DFT results

NiLaO3 in Imma, [010], [001] shear strain component = +2.25%
functional: GGA-PBEsol
average DOS within approximately ±0.2 eV of the Fermi level: 0.367 states/eV per atom
E_strained − E_unstrained: 1.339 meV per atom
tangential stress: 1.742 GPa

InTi2 in Cmcm, -1.5% isotropic strain within the (001) plane
functional: HSE06
average DOS within approximately ±0.2 eV of the Fermi level: 0.478 states/eV per atom
E_strained − E_unstrained: 7.442 meV per atom
mean in-plane stress (negative in compression): -4.550 GPa

V6WSn in Pm-3
functional: GAM
average DOS within approximately ±0.2 eV of the Fermi level: 0.885 states/eV per atom

RhAlMo2 in P4/mmm
functional: MS2
average DOS within approximately ±0.2 eV of the Fermi level: 0.624 states/eV per atom
average Fermi velocity: 3.507 10⁵ m/s

GaZnCaSr in F-43m
functional: HSE06
average DOS within approximately ±0.2 eV of the Fermi level: 0.515 states/eV per atom
G_VRH: 21.18 GPa
Young's modulus (Voigt–Reuss–Hill average): 52.13 GPa
C11: 47.67 GPa
C12: 24.59 GPa
C44: 31.77 GPa

Ga3RuCaLi in R3m, +1.5% equibiaxial strain in (0001), other strain components zero
functional: GGA-PBEsol
average DOS within approximately ±0.2 eV of the Fermi level: 0.636 states/eV per atom
mean in-plane stress (negative in compression): 2.517 GPa

Zr3TaC2N2 in R-3m, -1.5% biaxial strain in the (0001) plane
functional: GGA-PBEsol
average DOS within approximately ±0.2 eV of the Fermi level: 0.294 states/eV per atom
E_strained − E_unstrained: 9.001 meV per atom
mean in-plane stress (negative in compression): -8.286 GPa

D022 NbAl3 in I4/mmm, -1.5% uniaxial strain along [100]
functional: r²SCAN
average DOS within approximately ±0.2 eV of the Fermi level: 0.143 states/eV per atom
E_strained − E_unstrained: 2.531 meV per atom
uniaxial tensile stress (negative in compression): -3.436 GPa

Al3CuTiPt in Pmm2
functional: r2SCAN-L
average DOS within approximately ±0.2 eV of the Fermi level: 0.491 states/eV per atom

antifluorite Rh2As
functional: MS1
average DOS within approximately ±0.2 eV of the Fermi level: 0.323 states/eV per atom
average Fermi velocity: 8.700 10⁵ m/s

Cu4SrBa in P6/mmm
functional: HSE12
average DOS within approximately ±0.2 eV of the Fermi level: 0.301 states/eV per atom

InLaSb2Te6 in Imm2
functional: optB86b-vdW
remark: doubtful
average DOS within approximately ±0.2 eV of the Fermi level: 0.380 states/eV per atom

AlIn2P2As in P-3m1
functional: HSE06
average DOS within approximately ±0.2 eV of the Fermi level: 0.294 states/eV per atom

ScLaAs in P4/nmm, using the SrScAs cell parameters
functional: HSE06
average DOS within approximately ±0.2 eV of the Fermi level: 1.064 states/eV per atom

Mn2NbSc in P4/mmm
functional: r2SCAN+rVV10
average DOS within approximately ±0.2 eV of the Fermi level: 1.174 states/eV per atom
average Fermi velocity: 2.669 10⁵ m/s
spin polarization near the Fermi level: -38.65 %
maximum local spin moment: 3.317 Bohr magnetons

orthorhombic osmium diboride in Pmmn
functional: HSE06
average DOS within approximately ±0.2 eV of the Fermi level: 0.132 states/eV per atom